Simulation summary

Formula; Symmetry; Case; Functional; Theoretical band gap [eV]
GaSc3YN5; Cm, monoclinic; on the lattice of YSc3InN5; LDA; 0.39